DFT results

shorted MIM structure with iridium-terminated IrAl(001) plates and a (001)-oriented P4mm PbTiO3 insulator, 17 cation planes thick, ending in PbO, CsCl-type IrAl strained to fit the film, abrupt single-domain model; r2SCAN+rVV10 (remark: not checked against measurements; the electrode is strained by up to 8.3%); zero-field out-of-plane polarisation of the structure at the centre of the film: 92.1 μC/cm²; εzz at the film center (relative to bulk at the same in-plane lattice): 0.2 %
aqueous cleavage of the Ti-N bond of Ti(OH)3-NHTi(OH)3 (a cluster model of the oxidised surface of a nitride of Ti) by oxalic acid, 3 further explicit waters, etchant at 1 mol/L, a path on which the metal first binds the new group; PBE0-D3(BJ)/SMD//B3LYP-D4 (remark: this method missed its lab check; the change with temperature is unreliable; rough, as its top isn't a saddle; the metal has fewer neighbors than in many solids, so may react far more easily than its film; the metal may hold too few waters; ωB97M-V's barriers on metals are below measured ones; forms with a further bridge, which can be much lower, were left out); log10(k_Eyring/s⁻¹) per bond at 80 °C with 1 mol/L etchant: 3.8
aqueous deprotonation with ligand loss [Sn(H2PO4)(H2O)4]⁺ → [Sn(HPO4)(H2O)3] + H2O + H⁺, ligand, in any protonation state: phosphate; ωB97M-V/SMD//B3LYP-D4 with 12 explicit outer waters plus a DLPNO-CCSD(T) correction found without them (remark: the same calculation in ωB97M-V/SMD missed its lab check; the method's mean absolute error on like measurements is 1.9 log units); −log Ka at 25 °C: 1.1
Co(tmeda)Cl adsorbed on Co/Si-terminated CoSi(100), tmeda: tetramethylethylenediamine; RPBE//rev-vdW-DF2 (remark: the same calculation in rev-vdW-DF2 missed its lab check); formation energy E_f with respect to solid cobalt and gaseous CH4, NH3, HCl and H2: 6.40 eV